Simulation summary

1. TiCl₄* on TiSi₂(131) (C54 phase, Si/Ti termination, cell with a < b < c): rev-vdW-DF2 (remark: this method missed its lab check on binding energies) harmonic free energy of adsorption at 10 Pa and 200 °C -1.94 eV, harmonic free energy of adsorption at 10 Pa and 300 °C -1.68 eV, harmonic free energy of adsorption at 10 Pa and 400 °C -1.41 eV
2. Al3Ir in P63/mmc, interstitial Ir: RPBE + transition-state theory with r²SCAN vibrations (remark: the same calculation in r2SCAN missed its lab check on diffusion in compounds; a lower path may exist; may depend on the cell's size; may not be converged with the cell's size; the crystal distorts easily, so it may depend on the cell; an unusually large prefactor, for which the harmonic approximation is untested) log10 of the defect diffusion coefficient along the c axis in cm²/s at 300 °C -18.2
3. gas-phase RuCl homolysis to Ru and Cl: r²SCAN-D4//ωB97X-D3(BJ) (remark: not checked against measurements; includes a large, rough spin-orbit shift; an atom's spin-orbit lowering may be too small) dissociation energy at 0 K 3.76 eV
4. Al at the Σ9 (114)[1-10] symmetric tilt grain boundary in bcc Mo, substituting on the most open Mo site, one solute atom per 0.84 nm²: r2SCAN meta-GGA (remark: this method missed its lab check) dopant or impurity segregation energy, bulk Mo substitutional site as zero (negative if trapped) -0.18 eV
5. N on O's site in amorphous In-Zn oxide (In:Zn = 1:1), mean over sites: r2SCAN meta-GGA (remark: a learned potential made the glass; not checked against measurements, and a related check on crystals missed) (-1/+1) level relative to the valence band maximum 0.56 eV
6. oxygen vacancy (V_O) in amorphous gallium zinc oxide with Ga:Zn = 1:5, sample #6 (150 atoms), Fermi level at the CBM, relative to ½O₂: DD-PBE0 (remark: a learned potential made the glass; not checked against measurements) defect formation energy at the lowest-energy site, q = 0 2.80 eV
7. wurtzite AlN:O with 6.25% anion-site substitution and 2.08% of cation sites vacant for charge compensation, (0001) epilayer, biaxial strain ε∥ = +3%, cell contents Al₄₇N₄₅O₃: DFT (PBEsol) (remark: not checked against measurements) lattice constant a 3.207 angstrom, c lattice parameter 4.868 angstrom
8. Si(100)-(2×1), with one H on each dimer atom, etch step (*Si)2(*SiH)Si(CH3) + H2O(g) → (*Si)2Si(CH3)(OH) + *SiH2 (H2O breaking the Si-Si dimer bond), 1.18 nm² cell: r²SCAN+rVV10 (remark: its k-points omit Γ, so the gap may be too wide) theoretical electronic band gap of the thin slab prior to the step, with surface states included 1.68 eV, theoretical band gap of the thin slab at the transition state, including surface states 1.68 eV, theoretical energy gap Eg of the thin slab with its surface states after reaction, before product desorption 1.72 eV